Computed values

With PBE0@PBE, we obtain for KH₂PO₃S [Cm] (biaxially strained by -0.5% in the (010) plane) a calculated electronic band gap of 6.78 eV.
With DFT-PBE, we obtain for ScCu₂InO₄ [P-3m1] a CBM effective mass of 0.47 m_0.
Calculations on Li₂SbNbO₆ [R-3] (under uniaxial strain of +1% in the [11-20] direction) with DFT-PBEsol yield a mean strain normal to the load axis of -0.223 %.
With DFT-PBE, we obtain for SrPbZrTiO₆ [Pmm2] (under uniaxial strain of +3% in the [001] direction) (remark: doubtful) a CBM effective mass of 0.88 m_0.